Simulation summary

crystal; space group; method; result
Cs2BiReO6; R3m; DFT-r2SCAN; "electronic permittivity 4.78; lowest optical vibration at Γ 72 cm⁻¹; highest vibration at Γ, with the longitudinal shift 896 cm⁻¹"
Mo3Te2O15; Cc; DFT-r2SCAN; "electronic permittivity 5.41; lowest optical vibration 57 cm⁻¹; highest vibration at Γ, with the longitudinal shift 1026 cm⁻¹; largest principal Born charge of Mo 8.17 e; largest principal refractive index 2.47"